Calculated properties

rhombohedral Na2TlMnCl6 [R3, no. 146] | HSE | theoretical direct band gap: 1.31 eV | theoretical SOC-corrected band gap: 1.07 eV